Computed values

PET-OMat-S (machine-learned potential) gives BaMgO2 (space group P3121) an average lattice thermal conductivity at 300 K of 2.824 W m⁻¹ K⁻¹, a lattice thermal conductivity perpendicular to the c axis at 300 K of 2.695 W m⁻¹ K⁻¹, a phonon thermal conductivity along the c-axis at 300 K of 3.082 W m⁻¹ K⁻¹ and an average κ_L at 300 K (isotopically pure) of 2.837 W m⁻¹ K⁻¹.
r2SCAN predicts that B19 TiAu ((100) plane strained biaxially by -2%) has a lowest optical-branch frequency at the BZ center (negative for an imaginary mode) of 71.88 cm⁻¹.
optB88-vdW gives Sc2SeS2 (space group Pm) (remark: doubtful: it includes the strain energy of another functional's geometry) a mixing enthalpy with respect to P21/m Sc2Se3 and P21/m Sc2S3 of 6.532 meV per atom.
vdW-DF2 gives AlInSbBi (space group Pmm2) (-2.4% biaxial strain in (010), no Poisson relaxation) a lowest optical-branch frequency at the BZ center (negative for an imaginary mode) of 31.48 cm⁻¹.
PBEsol gives SrCa2Te3 (space group P-3m1) an elastic Debye temperature θ_D of 234.2 K.
r2SCAN gives In4BrCl3 (space group Cm) a mean high-frequency relative permittivity of 6.052 and an orientationally averaged refractive index in the long-wavelength limit of 2.460.
r2SCAN predicts that RbAgSc2S4 (space group P-6m2) (lattice parameters set to RbKSc2S4 values) has a lowest optical-branch frequency at the BZ center (negative for an imaginary mode) of -30.57 cm⁻¹, a mean high-frequency relative permittivity of 5.913, an orientationally averaged refractive index in the long-wavelength limit of 2.432 and a birefringence (n_e − n_o) of -0.234.
HSEsol gives Gd3AlC (space group Pm-3m) (-1.2% biaxial strain in the (001) plane) an average volume per atom of 23.3 Å3/atom.
PBEsol gives MgScIrGe (space group F-43m) (remark: without LO-TO splitting) a maximum zone-center phonon frequency (no LO-TO splitting) of 326 cm⁻¹.
PBEsol+D3(BJ) gives AsTeCl (space group P63mc) an electron band mass of 0.18 m_e.
LDA gives Cs2Na2TiTe4 (space group C222) (remark: doubtful: it includes the strain energy of another functional's geometry) a ΔH_f of -0.90 eV atom⁻¹.
LDA predicts that TiSiC2 (space group P-4m2) has a bulk modulus K of 199 GPa.
r2SCAN predicts that NaCl-type strontium monotelluride has an average lattice thermal conductivity at 300 K of 10.14 W m⁻¹ K⁻¹ and an average κ_L at 300 K (isotopically pure) of 10.55 W m⁻¹ K⁻¹.
r2SCAN predicts that Hf2Nb2CN3 (space group Pmmm) (remark: without LO-TO splitting) has a maximum zone-center phonon frequency (no LO-TO splitting) of 657 cm⁻¹.
LDA+SOC gives NbSnS2Se2 (space group P-6m2) (under an applied pressure of 1.5 GPa) a near-Fermi-level density of states (DOS, window half-width ≈ 0.2 eV) of 0.557 states/eV per atom.
PBEsol gives La2AuAl7 (space group P-4m2) an average volume per atom of 20.5 Å3/atom.